Calculated properties

crystal, space group, system, method, remark, Hf-177 isotropic HFCC [MHz], dipolar ¹⁷⁷Hf hyperfine coupling constant T (A∥ = a_iso + 2T) [MHz]
monoclinic HfO2, "P2_1/c, monoclinic", "copper–lanthanum complex (Cu(i)–La(Hf)), charge -1, spin 1/2, about C1 symmetry, nucleus: Hf with 7 O at 2.08 to 2.25 Å and 1 Cu at 2.59 Å, 2.59 Å from the atom with the most spin", DD-PBE0 on HSE06 geometries, "hardly checked against measurements for such a metal; this charge is never the stable one; the orbital term is left out, and may be large; the isotropic part lacks core polarization", 17.3, 6.47